Computed values

We ran MACE-MPA-0 (machine-learned potential) on the (11-20) surface of CaSnO3 in R-3 (8.3 Å film) and found that its E_surf is 1.16 J/m^2. When the (001) surface of Ti2GeO6 in P42/mnm (8.8 Å film) is calculated with r²SCAN+D3(BJ)-ATM, the E_surf is 2.09 J/m^2. We ran PBEsol on B2 zirconium cobalt in #221 (remark: not the ground state) and found that its mean density of states in a window of roughly ±0.2 eV centred on EF is 1.170 states/eV per atom, its mean magnitude of the group velocity on the Fermi surface is 3.816 10⁵ m/s, its spin polarization ratio near the Fermi energy is -11.14 % and its largest on-site spin moment is 0.522 μB. When Hf-site Zr in hexagonal hafnium diboride (on 1 of 8 sublattice sites) is calculated with r2SCAN, the mean density of states in a window of roughly ±0.4 eV centred on EF is 0.095 states/eV per atom. When Si-site P (site 2 of 3) in ordered Ge1.5Si1.5C4 in #160 (16.7% P doping) is calculated with r2SCAN, the calculated energy gap between occupied and unoccupied states is 0.000 eV. When a neutral O monovacancy (next to 2 Ge and 1 Sc) in Sc4GeO8 in #12 (26-atom simulation cell, with respect to the elemental phases) is calculated with r²SCAN+D3(BJ)-ATM (remark: doubtful: it includes the strain energy of another functional's geometry), the ΔEf is 4.73 eV. We ran HSE06 on MoBiF6 in #148 (remark: doubtful: it includes the strain energy of another functional's geometry) and found that its enthalpy of formation is -2.47 eV per atom. When the (001) surface of Au4Al in I4/m (9.5 Å film) is calculated with r2SCAN, the mean density of states in a window of roughly ±0.2 eV centred on EF is 0.345 states/eV per atom.